r2SCAN+rVV10 run on AuBaP (Cmcm, No. 63) finished: colour CIELAB (L*) = 66, colour CIELAB (a*) = 3, colour CIELAB (b*) = -4, colour CIELAB (C*) = 5
r²SCAN run on Ru2YLa3 (C2/m, No. 12) finished: colour CIELAB (L*) = 74, colour CIELAB (a*) = 1, colour CIELAB (b*) = -1, colour CIELAB (C*) = 1
r²SCAN run on Au4MgBa2Si3 (P-4m2, No. 115) finished: colour CIELAB (L*) = 79, colour CIELAB (a*) = -4, colour CIELAB (b*) = 5, colour CIELAB (C*) = 6
r2SCAN+rVV10 run on Ag3CaBa2Sb4 (P-4m2, No. 115) finished: colour CIELAB (L*) = 68, colour CIELAB (a*) = -2, colour CIELAB (b*) = -6, colour CIELAB (C*) = 6